Calculated properties

1. MgPtPd2 in P4/mmm: PBEsol lowest zone-center optical phonon frequency (negative if imaginary) 129.8 cm^-1